HSE06 gives a Ge vacancy near the interface of SiO2 on Si0.75Ge0.25(110) strained to Si (2.9 Å into the Si0.75Ge0.25 from interface 1, at a site bonded to 1 Ge + 3 Si) (remark: one site in one model; shallow levels aren't counted) a stable charge state at the VBM of Si0.75Ge0.25 of 0.00 e and a lowest-energy charge state with the Fermi level at the Si0.75Ge0.25 CBM of -2 e.
HSE06 predicts that N on Si's site near the interface of pseudomorphic Si0.75Ge0.25 on Si(001) (7.2 Å into the Si from interface 1, at a site bonded to 4 Si) (remark: one site in one model; shallow levels aren't counted) has a stable charge state at the VBM of Si0.75Ge0.25 of 1 e and a lowest-energy charge state with the Fermi level at the Si0.75Ge0.25 CBM of -1 e.